r2SCAN with a full core hole run on amorphous oxide with a metal composition of In:Ga:Zn = 1:2:1, O atom (neighbours Ga at 1.81 Å (which has 4 O), Zn at 1.95 Å (4 O), In at 2.28 Å (4 O); 3.19 Å from the defect) at an O vacancy (charge 0; the missing O was bonded to 1 In and 2 Ga; nearest metals Ga at 1.4 Å, In at 1.7 Å, Ga at 2.9 Å, Zn at 3.3 Å and Ga at 3.4 Å), 1 eV broadening applied, energy calibrant: measured ZnO peak (remark: not checked against measurements; a learned potential made the glass) finished: O K-edge absorption intensity at the top of peak 1 of 2 (as a cross section) = 1.09 Mb, O K-edge XAS intensity at the top of peak 2 of 2 (as a cross section) = 0.42 Mb